DFT results

Formula, Symmetry, Case, Functional, Remark, Result
In₂CdSe₂Te₂, C2, uniaxial [100] strain of -3%, SevenNet-l3i5 (machine-learned potential), -, strain energy 4.436 meV atom⁻¹; axial stress under uniaxial loading (tensile positive) -1.429 GPa
ZrSrSi₂, Amm2, +1% equibiaxial strain in (001), PBE, doubtful: it includes the strain energy of another functional's geometry, strain energy -0.979 meV atom⁻¹
Al₃GaO₆, R3, uniaxial [0001] strain of +3%, PET-OMAD-S (machine-learned potential), -, strain energy 8.692 meV atom⁻¹; axial stress under uniaxial loading (tensile positive) 10.69 GPa
Hf2ZrTiO8, P-42m, "+1.5% biaxial strain in the (001) plane, other dimensions held", PET-OMat-S (machine-learned potential), -, strain energy 7.652 meV atom⁻¹; mean in-plane normal stress in the tension-positive convention 7.174 GPa
ZrGeSi₂O₈, C2/m, +0.8% equibiaxial strain in (001), rigid-ion Morse (force field), -, strain energy 1.783 meV atom⁻¹; mean in-plane normal stress in the tension-positive convention 3.662 GPa
cubic potassium metaniobate, -, "[001], [110] shear strain component = +2.25%", PET-OMat-S+D3(BJ) (machine-learned potential), -, strain energy 1.850 meV atom⁻¹; stress in shear 1.995 GPa
Zn₃S₂Se, P3m1, "(0001) in-plane biaxial strain of +2%, no out-of-plane cell relaxation", PBEsol, -, strain energy 7.530 meV atom⁻¹; mean in-plane normal stress in the tension-positive convention 3.236 GPa
Ga₂Sc₂Mg, P4/mbm, +1.5% equibiaxial strain in (001), PET-OMat-S (machine-learned potential), doubtful: it relaxed to a cell whose proportions differ from the given one's by over 8%, strain energy 2.208 meV atom⁻¹; mean in-plane normal stress in the tension-positive convention 1.159 GPa
Hg6ZnSeTe6, R3m, +2% biaxial strain in the (0001) plane, Stillinger-Weber (force field), -, strain energy 5.913 meV atom⁻¹; mean in-plane normal stress in the tension-positive convention 1.452 GPa
Si₂CGe, Cm, +1% equibiaxial strain in (010), PBEsol, -, strain energy 1.829 meV atom⁻¹; mean in-plane normal stress in the tension-positive convention 2.032 GPa
TiZrHfSe₆, -, "sheet, in-plane strain: +1.2%, biaxial", PBE, -, strain energy 2.127 meV atom⁻¹; avg. in-plane σ2D (tension > 0) 0.885 N/m
RhNb₃, Pm-3n, uniaxial [110] strain of +3%, PET-OMAD-S (machine-learned potential), -, strain energy 7.914 meV atom⁻¹; axial stress under uniaxial loading (tensile positive) 5.090 GPa